{"compound": "ordered Ge0.5Sn0.5Te0.25S0.25Se0.5", "space_group": "Cm", "system": "under 0.5 GPa pressure", "method": "vdW-DF-C09", "calculated band gap [eV]": 0.4}
{"compound": "Pb2CuWO6", "space_group": "Fm-3m", "method": "TASK", "net moment [μB per atom]": 0.1}